Simulation summary

[r²SCAN+rVV10 with HSE06 band edges] P6/mmm MgB2 (0001) deposited on P42/mnm MnF2 (100) (remark: this method failed a lab check: a barrier's change between two metals on one substrate): electron Schottky barrier = 1.00 eV, hole Schottky barrier = 3.82 eV
[r²SCAN+rVV10 with HSE06 band edges] single-layer WSSe (S side down) on a Mo (110) electrode (remark: this method failed a lab check: a barrier's change between two contacts, against spectra): electron Schottky barrier = 0.592 eV, hole Schottky barrier = 1.338 eV
[r²SCAN with HSE06 band edges] Fe3Pt on Si (100) (remark: this method failed its lab check): electron Schottky barrier = 0.50 eV, hole Schottky barrier = 0.62 eV
[DFT-r2SCAN] Sb substituting for Si at the NiSi(212)/Si(001) interface, 0.56×10¹⁴ cm⁻² (remark: an idealized interface; this method failed its lab check): Schottky barrier height change for electrons relative to the clean interface = -0.06 eV
[r²SCAN+rVV10] Fm-3m HfO2 (110) (distorted by relaxation)/P42/mnm MoO2 (100) junction (remark: it rests on a soft mode; an idealized interface; this method failed its lab check): static (relaxed-ion) inverse interfacial capacitance = 1.7 m²/F, added EOT (electronic + ionic response) = 0.6 Å
[r²SCAN+rVV10 with HSE06 band edges] Fm-3m ScSe(100) on R-3c ZnCO3(10-14) (remark: this method failed a lab check: a barrier's change between two metals on one substrate): electron Schottky barrier = 1.24 eV, hole Schottky barrier = 4.60 eV
[HSE06+SOC] Ge0.65625Si0.34375/Ge0.5Si0.5 heterojunction on Ge0.5Si0.5(110): barrier height for electrons going from the first layer to the second layer = -0.061 eV, barrier height for holes going from the first layer to the second layer = 0.172 eV, calculated energy gap of the first layer = 0.880 eV, calculated energy gap of the second layer = 0.991 eV
[DFT-r2SCAN] interface between La0.6Ta0.4O1.16N0.5 and 4H-SiC (remark: a learned potential made the glass): dielectric layer mass density = 6.934 g cm⁻³, optical dielectric constant of the insulator = 4.732
[HSE06 with r²SCAN's spin-orbit shift] ZrSeS on MoSe2: calculated energy gap of the bottom layer = 1.795 eV, calculated energy gap of the top layer = 1.376 eV
[r²SCAN+rVV10] P41212 SiO2 (100)/Fm-3m Rh (111) junction (remark: an idealized interface; this method failed its lab check): clamped-ion interfacial 1/C = -1.5 m²/F, clamped-ion equivalent oxide thickness change ΔEOT = -0.5 Å
[r²SCAN+rVV10] P63/mmc Zr (10-10)/I4/mmm Ba4As2O (001) junction (remark: this method failed a lab check: work of separation): interfacial work of separation = 1.64 J m⁻²
[r²SCAN+rVV10] P-4m2 Ga2AsP (112) [zincblende (110)]/Ia-3 Y2O3 (110) junction: interfacial work of separation = 1.43 J m⁻², shortest distance across the interface = 1.92 Å, dipole potential step across the interface = 2.90 eV
[r²SCAN+rVV10] Cd (0001) on CoSi2 (110): interfacial work of separation = 1.75 J m⁻², metal–substrate work of adhesion W_a (not exceeding 2σ_metal) = 0.92 J m⁻², contact angle (CA) = 0 degrees, interlayer distance at the interface = 2.30 Å
[DFT-r2SCAN] interface between Si0.7Hf0.3O1.71N0.19 and AlGaAs2 (remark: a learned potential made the glass; this method failed its lab check): dielectric layer mass density = 3.913 g cm⁻³, optical dielectric constant of the insulator = 2.648
[r²SCAN+rVV10] Fm-3m MgO(100) on Pm-3m RuAl(100) (remark: an idealized interface; this method failed its lab check): static (relaxed-ion) inverse interfacial capacitance = -0.4 m²/F, added EOT (electronic + ionic response) = -0.1 Å
[r²SCAN+rVV10 with HSE06 band edges] film of I4/mmm Th2N2Te (101) on P21/m V2O5 (001): barrier height for holes going from the film to the substrate = 2.68 eV, barrier height for electrons going from the substrate to the film = 1.90 eV
[DFT-r2SCAN] crystalline Ta3ZrN4 on an Al2O3 substrate, with 7 interfacial O atoms per nm² (remark: a learned potential made the glass; this method failed its lab check): effective work function (EWF) = 5.101 eV
[r²SCAN+rVV10] Pm-3m ZrRh3(110) on I4/mmm Pt2Si(112): interfacial work of separation = 4.45 J m⁻², shortest distance across the interface = 2.33 Å, ΔΦ (film relative to the substrate) = -0.78 eV
[r²SCAN+rVV10 with HSE06 band edges] P63/mmc MoTe2(0001) on P42/mnm NiF2(100): barrier height for holes going from the film to the substrate = 3.84 eV, barrier height for electrons going from the substrate to the film = -0.94 eV
[r²SCAN+rVV10 with HSE06 band edges] Fm-3m Yb(111) on Fm-3m CaF2(111) (remark: this method failed a lab check: a barrier's change between two metals on one substrate): electron Schottky barrier = 1.27 eV, hole Schottky barrier = 8.23 eV
[r²SCAN+rVV10] Fm-3m Au (100)/I4/mmm Ca4Bi2O (001) junction (remark: this method failed a lab check: work of separation): interfacial work of separation = 1.46 J m⁻²
[DFT-r2SCAN] ErAu on 4H-SiC (000-1): interface energy = 1.34 J m⁻²
[r²SCAN+rVV10 with HSE06 band edges] P4mm BaTiO3(110) on Pnma YScO3(001): barrier height for holes going from the film to the substrate = -0.42 eV, barrier height for electrons going from the substrate to the film = -3.44 eV
[r²SCAN+rVV10] Fm-3m Co (100)/R-3c ScBO3 (10-14) junction (remark: this method failed a lab check: work of separation): interfacial work of separation = 1.11 J m⁻²